At the scalar-relativistic PBE0 level, an isolated neutral S–K atom pair (pair energy minus the sum of the isolated-atom energies, lowest state found) (remark: not checked against measurements) shows a pair potential V(r) at r = 0.15 Å of 10690.7 eV, a pair potential V(r) at r = 0.2 Å of 6135.3 eV, a pair potential V(r) at r = 0.25 Å of 3894.3 eV, a pair potential V(r) at r = 0.3 Å of 2692.9 eV, a pair potential V(r) at r = 0.35 Å of 1875.9 eV and a pair potential V(r) at r = 0.4 Å of 1328.5 eV.

At the ωB97M-V//r²SCAN+rVV10 level, the etch step *HfCl2 + *O + HF(g) + HF(g) → *HfCl2-F + *O-H + HF(g) (HF splitting its H-F bond over HfCl2 and O, with a second HF as the proton's relay) on chlorinated monoclinic HfO2(-111) (2.3 terminal + 6.9 bridging Cl nm⁻²) (at a site where one Hf atom starts bonded to O at 1.98, O at 2.03, O at 2.06, O at 2.17, O at 2.31, Cl at 2.42, Cl at 2.73 Å, 1.31 nm² cell) (remark: not checked against measurements; includes the strain of a crowded layer) shows a co-adsorption energy of both molecules before reaction (negative if bound) of -0.69 eV, a reaction energy from the separated reactants to the separated products of 0.63 eV, a ΔE_rxn (separated reactants → separated products, most favourable site found) of -1.26 eV and an energy change from the separated reactants to the products as adsorbed, desorption not included of 0.05 eV.

At the r²SCAN level, ZnO (P63mc) with Sn on 2.78% of the Zn sites (1.2×10²¹ cm⁻³) (periodic array of neutral dopants, at the undoped r2SCAN lattice) (remark: not checked against measurements) shows a mean normal strain (εxx + εyy + εzz)/3 on freeing the cell of 0.440 %, an eigenstrain along the c axis of 0.741 %, a relative linear expansion perpendicular to c expected on cell optimization of 0.290 %, a dopant lattice expansion coefficient β = (Δa/a)/N of 3.75 Å3 and a calculated band gap change due to dopant-induced lattice strain alone of -0.025 eV.

According to ωB97M-V/SMD//B3LYP-D4 with 12 explicit outer waters plus a DLPNO-CCSD(T) correction found without them, the reaction [Zn(C2O4)(H2O)4] + C2O4²⁻ ⇌ [Zn(C2O4)2(H2O)]²⁻ + 3 H2O in aqueous solution (ligand, in any protonation state: oxalate) (remark: the same calculation in ωB97M-V/SMD missed its lab check; the method's mean absolute error on like measurements is 2.3 log units) has a log10 of the association constant at 25 °C of 5.1.